First-principles data

We ran PBEsol on the Ca$_{\mathrm{Ti}}$ defect in Ti-Pt compound Ti$_{3}$Pt (Pm-3n) (1 in 24) and found that its electronic DOS in a window of about ±0.4 eV centered on the Fermi energy is 1.264 states/eV per atom.
When Li substituting for Pd (4-fold site) in ScPd7Ga2 (I4/mmm) (14.3% Li) is calculated with PBEsol, the electronic DOS in a window of about ±0.4 eV centered on the Fermi energy is 0.332 states/eV per atom.
We ran PBEsol on L12 Rh$_{3}$Zr (Pm-3m) and found that its electronic DOS in a window of about ±0.4 eV centered on the Fermi energy is 0.923 states/eV per atom.
When the neutral Va$_{\mathrm{Ta}}$ defect (next to 1 Al, 12 Cr and 3 Ta) in Ta-V-Cr-Al compound Ta$_{3}$VCr$_{7}$Al (P3m1) (36-atom cell) is calculated with HSE06, the electronic DOS in a window of about ±0.4 eV centered on the Fermi energy is 0.603 states/eV per atom.